Computed values

Task: estimate the DFT-PBEsol result for CaSrSn₂O₆ [Fm3̄m, cubic].
Answer: ΔH_f -2.2 eV per atom

Q: What does PBE+D3 give for RbNaH₂O₂ [Pm, monoclinic]?
A: The ΔH_f is -1.4 eV per atom.

Q: What does PW91 give for NiCu2Be [P4/mmm]?
A: The ΔH_f is -0.1 eV per atom.

Q: What does PET-OMat-S (machine-learned potential) give for RhAgCu [P3m1, trigonal]?
A: The ΔH_f is 0.1 eV per atom.

Q: What does PET-OMAD-S+D3(BJ) (machine-learned potential) give for Hf₃TiS₈ [P2/m, monoclinic]?
A: The ΔH_f is -1.6 eV per atom.

Q: What does DFT (LDA) give for Sb₂Sr₂CaFe₂O₈ [I4/mmm, tetragonal] (remark: doubtful: it includes the strain energy of another functional's geometry)?
A: The ΔH_f is -2.3 eV per atom.

Q: What does DFT-PBE give for cubic cesium germanium iodide [Pm3̄m, cubic]?
A: The ΔH_f is -0.9 eV per atom.

Task: estimate the DFT (LDA) result for HfWO4 [Pc].
Answer: ΔH_f -3.0 eV per atom